Computed values

According to DFT (r2SCAN), an H atom (neighbours In at 1.72 Å (which has 4 O); nearest O at 2.59 and 2.73 Å) at an O vacancy holding two H (charge 0; as two H on metals; the missing O was bonded to 2 In and 1 Zn; nearest metals In at 2.0 Å, Zn at 2.1 Å, In at 2.1 Å, Zn at 3.6 Å and Zn at 3.6 Å) in amorphous InGaZnO4 of low density (5.53 g/cm³) (remark: such values missed their lab check, which had only other elements; a learned potential made the glass) has an electric quadrupole coupling constant C_Q of the ²H nucleus of 0.062 MHz and an EFG asymmetry parameter η of 0.02.
According to LAK on r2SCAN geometries, an H atom (of a hydroxyl; nearest O at 1.046 and 1.45 Å; its O has Zn at 1.94 Å (which has 4 O), In at 2.13 Å (6 O), In at 2.31 Å (5 O)) at interstitial H (charge +1; as a hydroxyl; nearest metals Zn at 2.3 Å, Zn at 2.4 Å, In at 2.6 Å, In at 2.6 Å and In at 2.8 Å) in amorphous 3:1:2 indium-gallium-zinc oxide (remark: such values missed their lab check, which had only other elements; a learned potential made the glass) has an electric quadrupole coupling constant C_Q of the ²H nucleus of 0.099 MHz and an EFG asymmetry parameter η of 0.08.